Computed values

| crystal | space group | case | method | result |
|---|---|---|---|---|
| MgZnO2 | R-3m | (10-10) surface, 5.2 Å film | GGA-PBEsol | electron affinity 3.42 eV |
| La2YAlO6 | R-3 | N substituting for O, 16.7% N | r²SCAN | calculated widest gap near the Fermi level 2.458 eV; calculated gap between filled and empty levels 0.796 eV |